Simulation summary

| Compound | Case | Theory | Remark | log stability constant (log₁₀ K) at 25 °C |
|---|---|---|---|---|
| formation of [Fe(C₃H₄N₂)(H₂O)₅]³⁺ from [Fe(H₂O)₆]³⁺ and C₃H₄N₂ in water with loss of H₂O | ligand, in any protonation state: pyrazole | PBE0-D3(BJ)/SMD//B3LYP-D4 with 12 explicit outer waters | the same calculation in ωB97M-V/SMD missed its lab check; the method's mean absolute error on like measurements is 2.2 log units | 2.0 |